crystal & symmetry & system & method & remark & density of electronic states g(E) within roughly 0.4 eV on either side of the Fermi level [states/eV per atom] \\
\hline
B2 PdAl & Pm-3m, no. 221 & tungsten atom occupying a palladium lattice site (WPd), 1 out of 16 & rev-vdW-DF2 & - & 0.352 \\
Ti3NbC2N2 & Pm, no. 6 & - & HSE06 hybrid DFT & - & 0.281 \\
MgAu6In & P-6m2, no. 187 & neutral gold monovacancy (VAu) (site 2 of 2), periodic cell with 24 atoms & GGA-PBEsol & doubtful & 0.342 \\
AgGa7 & Fm-3m, no. 225 & neutral silver-on-gallium antisite (AgGa) (next to 2 Ag and 10 Ga), periodic cell with 32 atoms & HSE06 hybrid DFT & doubtful & 0.314 \\